Computed values

Cd substituting for Al (next to 3 As and 1 P) in Al2BPAs2 in P3m1 (1 in 8) was studied in LDA, where its substitutional energy equals 1.64 eV.
Within PBEsol, a Na<sub>Ge</sub> center in GeS<sub>2</sub> in I-42d, no. 122 (site fraction 1/10) is found to have a substitutional energy of 1.44 eV.
Within HSE06, a Sn<sub>In</sub> center (site 4 of 4) in In<sub>4</sub>AlAsSb<sub>4</sub> in P1, no. 1 (site fraction 1/12) (remark: doubtful: it includes the strain energy of another functional's geometry) is found to have a substitutional energy of 0.95 eV.
An Ag<sub>Pt</sub> center in ZrTi<sub>2</sub>PtSi<sub>4</sub> in Pm, no. 6 (site fraction 1/4) was studied in PBEsol, where its substitutional energy equals 1.46 eV.